AlGeTe3, neutral Ge vacancy in a sheet, 40-atom cell by r2SCAN+D3(BJ) (remark: doubtful: the moment doesn't fit the electron count, so bands are partly filled on this k-mesh) → total magnetization of the cell 1 μ_B, largest local spin magnetic moment μ_spin 0.067 μ_B
intermetallic Pt5PdCu6 (space group P2/m, monoclinic) by DFT (PBEsol) → lowest Γ-point phonon frequency excluding acoustic modes (imaginary reported as negative) 48.52 cm^-1